ordered ZnS0.5Se0.5 in No. 156, +0.8% biaxial strain parallel to (0001); LAK; harmonic average of the effective mass of holes over crystal directions: 0.450 m_0